DFT results

Crystal, Case, Theory, Remark, Result
(100) face of β-ZrF4, "ligand transfer F* + TiCl4 → Cl* + TiFCl3, which hands Cl to a top Zr atom (originally bonded to 6 F; already with 2 Cl in place of as many F), 1.54 nm² cell", ωB97M-V//r²SCAN+rVV10, r2SCAN+rVV10 missed its lab check on barriers; a higher saddle may lie on the way; other bonds change too; the barrier may be largely the molecule's release from another site; the saddle may be that of another motion, "activation energy from the adsorbed state 0.30 eV; relative energy of the transition state, with the separated reactants as zero -0.54 eV; Ea,rev (from an intermediate) 0.39 eV; maximum energy climb along the path through desorption, from any state to a later one 1.15 eV"
α-cristobalite SiO2(101) with a single-silanol density of 4.9 nm⁻², "reaction OH* + EtOH → OEt* + H2O (surface group's replacement), 1.63 nm² cell", HSE06-D3(BJ)//r²SCAN+rVV10, not checked against measurements, activation energy from the adsorbed state 1.51 eV; energy of the activated complex with the isolated reactants taken as zero 0.67 eV; reverse barrier from the adsorbed products 1.48 eV
otherwise hydrogen-covered germanium (001)-(2×1) surface, "reaction SiH2Cl* + H* → SiH2* + HCl(g) (elimination from an adsorbed fragment; the group's Cl leaves with the other site's H) at the two atoms of one dimer (Ge-SiH2Cl and Ge-H), 2.56 nm² cell", HSE06-D3(BJ)//r²SCAN+rVV10, not checked against measurements; a lower path may exist, Ea (relative to the path's starting point) 2.65 eV
"otherwise clean Si(001)-2×1, with one Ge atom just under the site", "reaction GeH3* → GeH2* + H* (decomposition of an adsorbed fragment; the group's H moves to a surface Si atom that is two bonds from its site) at the two atoms of one dimer (Si-GeH3 and Si-H), 2.36 nm² cell", RPBE//r²SCAN+rVV10, "r2SCAN+rVV10 missed its lab check on barriers; a lower path may exist; may be too high, as neighbouring dimers tilt alike at a saddle", forward activation energy 0.82 eV; barrier for the reverse reaction 0.20 eV
clean (110) surface of GaP, "etch step (*P)2(*PBr)GaBr → the surface without it + GaBr(g) (GaBr leaving; once the site has reacted with 1 Br2), 1.25 nm² cell", rev-vdW-DF2//r²SCAN+rVV10, not checked against measurements; a spin crossing wasn't calculated; a structure isn't fully relaxed; it's only for a move to another site; its electronic state is in doubt; the saddle may be that of another motion, barrier height 2.51 eV; reverse barrier from the adsorbed products 1.14 eV
uncovered monoclinic HfO2 (-111), "etch step *HfBr + HBr(g) → *HfBr-Br + H (on 1 O), where Br is shared with Hf (HBr splitting its H-Br bond; once the site has reacted with 1 HBr), 1.31 nm² cell", r²SCAN+rVV10, not checked against measurements; the saddle may be that of another motion, "activation barrier from an intermediate 0.36 eV; relative energy of the transition state, with the separated reactants as zero -0.42 eV"
pristine GaAs(110) surface with +3.0% strain applied in the surface plane, "reaction PH3(g) → PH2* + H* (dissociative adsorption; PH2 goes to the Ga atom and H to the As atom) at two bonded surface atoms (bare Ga and bare As), 1.44 nm² cell", rev-vdW-DF2//r²SCAN+rVV10, r2SCAN+rVV10 missed its lab check on barriers, activation energy from the adsorbed state 1.26 eV; ΔE‡ measured from the infinitely separated reactants 0.60 eV; barrier for the reverse reaction 1.08 eV
β-Si3N4(0001) surface with 6.0 OH groups and 6.0 NH groups per nm², "etch step (*N)2(*NH)SiF + HCl(g) → (*N)(*NH)SiClF + *NH (HCl breaking the Si-N back bond (to *N)), 1.50 nm² cell", r²SCAN+rVV10, "this method missed its lab check on barriers; the surface is metastable, as it has a lower form", activation energy from the adsorbed state 1.61 eV
otherwise clean GaN(10-10) surface, "reaction Ga(CH3)3(g) + NH2* → NH(Ga(CH3)2)* + CH4(g) (exchange with a surface group; the two bonds swap partners) at a surface Ga atom, a neighbouring N bears H, 1.32 nm² cell", HSE06-D3(BJ)//r²SCAN+rVV10, not checked against measurements; a higher saddle may lie on the way; the saddle covers only a later part of the step, Ea (relative to the path's starting point) 1.57 eV; ΔE‡ measured from the infinitely separated reactants -1.58 eV
(10-14)-oriented NiCl2 surface, "ligand transfer Cl* + SiI(CH3)3 → I* + SiCl(CH3)3, which hands I to a top Ni atom (originally bonded to 5 Cl), 1.44 nm² cell", rev-vdW-DF2//r²SCAN+rVV10, r2SCAN+rVV10 missed its lab check on barriers, "activation energy from the adsorbed state 0.96 eV; relative energy of the transition state, with the separated reactants as zero 0.22 eV; reverse barrier from the adsorbed products 0.48 eV"
Cl-terminated Si(100)-(2×1) (one Cl per dimer atom), "etch step (*Si)2(*SiCl)CCl + HCl(g) → (*Si)2CHCl + *SiCl2 (HCl breaking the C-Si dimer bond; C in place of the reacting Si atom), 1.18 nm² cell", r²SCAN+rVV10, this method missed its lab check on barriers; a lower path may exist, "activation energy from the adsorbed state 1.78 eV; transition-state energy minus the sum of the isolated reactant energies 1.62 eV; reverse activation barrier 3.03 eV; overall reaction barrier, taken as the greatest climb from any state to one after it 1.78 eV"
pristine α-Al2O3(0001), "ligand transfer O* + BF3 → O-BF2* + F*, which hands F to a top Al atom (originally bonded to 3 O), 1.37 nm² cell", r²SCAN+rVV10, not checked against measurements, "activation energy from the adsorbed state 0.06 eV; relative energy of the transition state, with the separated reactants as zero -1.73 eV; overall activation barrier (maximum energy increase from any state to a subsequent one) 0.06 eV"
"wurtzite ZnO(10-10), hydroxylated with 3.0 nm⁻² terminal OH, 3.0 nm⁻² bridging OH and 3.0 nm⁻² H2O", "reaction O-H* + Si2Cl6 → O-Si(SiCl3)Cl2* + HCl (first ligand exchange; SiCl3 = trichlorosilyl), 1.34 nm² cell", rev-vdW-DF2//r²SCAN+rVV10, r2SCAN+rVV10 missed its lab check on barriers; a barrierless path may exist; a lower path may exist; a more strongly bound state lies off this path, activation energy from the adsorbed state 0.40 eV
otherwise H-terminated diamond (110) surface, "reaction C2H4(g) → C2H4* (addition to dangling bonds; one C atom bonds to each site) at two top atoms that face each other across a trough (bare C and bare C), 1.07 nm² cell", HSE06-D3(BJ)//r²SCAN+rVV10, r2SCAN+rVV10 missed its lab check on barriers, activation energy from the adsorbed state 0.41 eV; ΔE‡ measured from the infinitely separated reactants 0.21 eV; barrier for the reverse reaction 4.11 eV; effective energy barrier (largest climb from any state to any later state on the path) 0.41 eV